## LiZnGa2 intermetallic in P4/mmm, No. 123
LDA results
calculated energy gap: 0.00 eV

## HgInAlTe4 (mercury indium aluminum telluride) in I-4, No. 82
r²SCAN results
calculated energy gap: 1.16 eV

## WMoTe4 (tungsten molybdenum telluride) in P-6m2, No. 187
optB86b-vdW results
calculated energy gap: 0.80 eV

## Ba3UO6 (barium uranium oxide) in R-3, No. 148
HSE06 results
calculated energy gap: 4.18 eV

## BeMoO4 (beryllium molybdate) in I-4, No. 82
r²SCAN results
calculated energy gap: 4.48 eV

## RbZn4As2P in P4/mmm, No. 123
HSE06 results
calculated energy gap: 0.59 eV

## Ac2CdO4 (actinium cadmium oxide) in I4/mmm, No. 139
HSE06 results
calculated energy gap: 1.19 eV

## VReO6 (vanadium rhenium oxide) in C2, No. 5
HSE06 results
calculated energy gap: 3.27 eV